DFT results

## PbTi3 (#194), (0001) slab, 4.7 Å film
PBE results
remark: doubtful: it includes the strain energy of another functional's geometry
surface energy: 1.25 J/m²

## MoReSe2S2, two-dimensional (2D) nanosheet
r2SCAN results
remark: doubtful: it includes the strain energy of another functional's geometry
energy of mixing from MoReS4 and MoReSe4 as such sheets: -1.692 meV/atom